Calculated properties

## hexagonal NbTe$_2$ (P6$_3$/mmc)
r²SCAN+rVV10 results
ρλ along the worst axis: 134 ×10⁻¹⁶ Ω m²

## CaHfBi (P4/nmm)
r²SCAN+rVV10 results
density of states at the Fermi level with spin-orbit coupling: 0.29 per eV per atom

## tetragonal LaYAg (I4mm)
r2SCAN results
ε′(633 nm): -6.9
imaginary part of the dielectric function at 633 nm: 19

## NpO2(SO4) (P21/c)
r²SCAN+U results
electric field gradient V$_{zz}$ at S: -0.68 ×10²¹ V/m²
η$_Q$(S): 0.63
magnitude of C$_Q$(S): 1.14 MHz
max. NQR freq. (S): 0.609 MHz

## monoclinic TiNb$_2$Pd$_8$ (C2/m)
r2SCAN results
per-atom electron population of the occupied Ti(3d) states: 2.7
mean energy of the filled titanium 3d states measured from the Fermi level: -2.29 eV
per-atom electron population of the occupied Nb(4d) states: 4.0
mean energy of the filled niobium 4d states measured from the Fermi level: -3.00 eV
per-atom electron population of the occupied Pd(4d) states: 9.2
mean energy of the filled palladium 4d states measured from the Fermi level: -3.47 eV

## orthorhombic Ba$_8$Mn$_8$O$_{23}$ (Amm2)
r²SCAN+U results
Pugh's ratio B/G: 2.17
P-wave velocity V$_P$: 5.21 km/s
speed of sound (transverse waves): 2.78 km/s
average speed of sound: 3.11 km/s
Θ$_D$: 386 K
κ$_L$,min: 1.0 W/m-K

## RbTmSiSe4 (P21/m)
r²SCAN+rVV10 results
b-axis hole mass m$_h$,b: 0.34 m_e
a-axis hole mass m$_h$,a: 5.0 m_e
effective hole mass along the ab-plane normal: 5.9 m_e

## rhombohedral Sc$_4$PdAgZn$_2$ (R-3m)
r2SCAN results
remark: metallic, and in good metals electrons carry most of the heat
Pugh's ratio B/G: 2.24
P-wave velocity V$_P$: 5.04 km/s
speed of sound (transverse waves): 2.67 km/s
average speed of sound: 2.98 km/s
Θ$_D$: 334 K
κ$_L$,min: 0.82 W/m-K